We ran Stillinger-Weber (force field) on trigonal CdHgS₂ (P3m1, trigonal) (-3.6% biaxial strain in the (10-10) plane) and found that its lowest optical-branch frequency at the BZ center (negative for an imaginary mode) is 74.00 cm-1.